DFT results

Calculations on Y3MnAl3Ge2 (P-62m) with r2SCAN yield a net magnetization of 0.25 μB per atom.

With r2SCAN+D3(BJ), we obtain for NpO2F2 (R-3m) a net magnetization of 0.20 μB per atom.

With r2SCAN, we obtain for Fe3Si4(001) (C2/m) (film 8.9 angstroms in thickness) a net magnetization of 0.71 μB per atom.

With HSE06, we obtain for the (001) surface of KRuO4 (I41/a) (12.6 Å film) a net magnetization of 0.17 μB per atom.

With mBEEF, we obtain for As2HfMn4(100) (P4_2/mnm) (film 10.4 angstroms in thickness) a net magnetization of 1.50 μB per atom.

With optB88-vdW, we obtain for CoRh2W(100) (Ama2) (film 8.5 angstroms in thickness) a net magnetization of 0.22 μB per atom.

Calculations on F6OsRb2 (Fm-3m) with HSE06 yield a net magnetization of 0.22 μB per atom.

With PBEsol+SOC, we obtain for a (110) film of NiAl5 (about 8 Å thick, with Co for the outermost Al) a net magnetization of 0.44 μB per atom.